Simulation summary

[r2SCAN+U] monoclinic Na2LaCeTi4O12 [C2, No. 5]: electron effective mass perpendicular to the bc plane = 0.85 mₑ, me* along c = 0.98 mₑ, electron mass parallel to the b-axis = 0.98 mₑ